At the MACE-MPA-0 (machine-learned potential) level, ordered Mo0.25W0.75Te2 (Cc) (remark: doubtful: it includes the strain energy of another functional's geometry) shows a formation energy of -0.2 eV per atom.
According to r2SCAN+D3(BJ), HfTi4S10 (P-3m1) (+1.5% biaxial strain in the (0001) plane) has a lattice constant a of 3.506 Å, a lattice constant c of 28.38 Å, a density of 3.796 g/cm³, a mean distance to the nearest neighbour of 2.454 Å, a shortest distance from Hf to its first shell of neighbours of 2.509 Å and a longest distance from Hf to its first shell of neighbours of 2.509 Å.
According to DFT (PBEsol), K2TiPoO6 (Fm-3m) has a shear modulus (Hill average) of 100.4 GPa, a Young's modulus (Hill average) of 244.1 GPa, an elastic constant C11 of 305.9 GPa, an elastic constant C12 of 61.84 GPa, an elastic constant C44 of 88.06 GPa and a Poisson's ratio (Hill average) of 0.216.
According to MACE-MPA-0 (machine-learned potential), ScGa3Al3N7 (Cm) (-3% uniaxial strain along [010]) has a volume of 11 Å³ per atom.
According to SevenNet-l3i5 (machine-learned potential), IrPtNi3Al5 (P4mm) (ε_biax = +2.4% in the (001) plane) has a volume of 13 Å³ per atom.
At the r2SCAN meta-GGA level, Fe7Pd (Pmmm) shows a formation energy of 0.0 eV per atom.
According to DFT-LDA, Sn3S2Te4 (P3m1) has a calculated band gap of 0.0 eV.
According to r2SCAN+D4, POCl3 (Pmn21) (remark: doubtful) has a hole mass (harmonic mean over directions) of 2.795 m_e.
According to HSE06 hybrid DFT, HfIrSi (Pnma) has a formation energy of -1.2 eV per atom.
According to r2SCAN meta-GGA, KGaC2O6 (R-3) has an onset of strong absorption (10 per μm) of 5.567 eV, a reflectance at 589 nm of 6.420 %, a refractive index at 589 nm of 1.679, an extinction coefficient at 589 nm of 0.000, a refractive index at 193 nm of 2.009 and an extinction coefficient at 193 nm of 0.351.
According to OFR2, Ti2HfS4Se2 (Cm) (at 8 GPa) has a density of states within about 0.2 eV of the Fermi level of 0.168 states/eV per atom.
According to r2SCAN meta-GGA, ordered Mo3Sn0.5Si0.5 (P4/mmm) has a density of states within about 0.2 eV of the Fermi level of 0.772 states/eV per atom, a shear modulus (Hill average) of 63.79 GPa, a Young's modulus (Hill average) of 175.5 GPa, an elastic constant C11 of 332.8 GPa, an elastic constant C12 of 175.6 GPa and an elastic constant C13 of 202.4 GPa.
According to MACE-MPA-0 (machine-learned potential), FeRh4In5 (P4/mmm) has a bulk modulus of 131 GPa.
At the EAM (force field) level, Ti2Co3Ag2 (R3m) shows a volume of 15 Å³ per atom.
At the DFT (PBEsol) level, iron(II) niobate (P42/mnm) shows a formation energy of -2.3 eV per atom.
At the DFT (PBEsol) level, CrV2WN4 (P-6m2) (uniaxial strain ∥ [0001]: +1.5%) shows a density of states within about 0.2 eV of the Fermi level of 0.541 states/eV per atom, an energy relative to the unstrained cell of 4.671 meV/atom and a uniaxial stress, positive in tension of 11.78 GPa.
According to DFT (PBEsol), CaPd4O8 (R-3m) (ε_biax = -1.5% in the (0001) plane) (remark: doubtful: the average over energy may be far from the value at the Fermi level itself, and can even change the other way) has a density of states within about 0.4 eV of the Fermi level of 0.784 states/eV per atom.
According to r2SCAN meta-GGA, Ru2Co3Si10 (R-3m) (at 5 GPa) has a volume of 13 Å³ per atom.
According to HSE06 hybrid DFT, Ga5Sb3Se3 (Pmm2) (remark: doubtful: it includes the strain energy of another functional's geometry) has a formation energy of -0.4 eV per atom.
At the HSE06 hybrid DFT level, GaAl4N2P3 (I-4m2) (+1% uniaxial strain along [001], other dimensions held) shows a calculated band gap of 0.6 eV.
At the PET-OMAD-S (machine-learned potential) level, Ga4NPAs2 (I-42m) shows a formation energy of -0.2 eV per atom.
At the r2SCAN meta-GGA level, GaNbCN (P-6m2) (lattice parameters set to ScNbCN values) shows a calculated band gap of 0.0 eV.
According to DFT (PBEsol), NdGeSi (Cmcm) has a volume of 22 Å³ per atom.
According to r2SCAN meta-GGA, Ni8Cd (I4/mmm) has a volume of 11 Å³ per atom.